Compound	Symmetry	Theory	Result
MoCo$_{5}$PtAl	Amm2, No. 38	DFT (PBEsol)	average DOS within approximately ±0.2 eV of the Fermi level 1.217 states/eV per atom; spin polarization near E$_{F}$ -24.60 %; largest on-site spin moment 0.785 μB; magnetocrystalline anisotropy energy (MAE, easy axis positive) 0.134 meV/atom; magnetocrystalline anisotropy energy per unit volume (positive values favor an easy axis) 1.830 MJ/m³; orbital magnetic moment of the most magnetic element 0.030 μB
LuPdAl	Pnma, No. 62	v2-sregTM	average DOS within approximately ±0.4 eV of the Fermi level 0.472 states/eV per atom